{"compound": "ScInZnSe3", "space_group": "#63", "system": "neutral In_Zn defect, simulation box of 36 atoms", "method": "r2SCAN", "mean outward NN displacement Δr around the defect [angstrom]": 0.135, "largest host-atom relaxation distance [angstrom]": 0.209}
{"compound": "RuIr3", "space_group": "#123", "system": "neutral V_Ru defect, simulation box of 32 atoms", "method": "r2SCAN", "mean outward NN displacement Δr around the defect [angstrom]": -0.012, "largest host-atom relaxation distance [angstrom]": 0.028}